crystal	space group	method	colour CIELAB (L*)	colour CIELAB (a*)	colour CIELAB (b*)	colour CIELAB (C*)
In3CuY2	No. 156	r2SCAN	78	2	4	4